Computed values

Co7Cu (space group Imm2)
functional: MACE-MPA-0 (machine-learned potential)
remark: without LO-TO splitting
highest phonon wavenumber at q = 0 (without LO–TO splitting): 266 cm-1

tetragonal CdZnI4 (space group P-4m2, No. 115), Cu on the Zn site, 1-in-4 replacement
functional: PBEsol
remark: doubtful
net spin magnetization integrated over the cell: 0.333 μ_B
maximum spin magnetic moment on a single atom: 0.117 μ_B

monoclinic Mg2ZrO4 (space group C2/m, No. 12)
functional: HISS+SOC
calculated direct band gap: 6.448 eV

tetragonal Ta5Rh (space group P4/mmm, No. 123)
functional: MS-B86bl
mean density of states in a window of roughly ±0.2 eV centred on EF: 0.796 states/eV per atom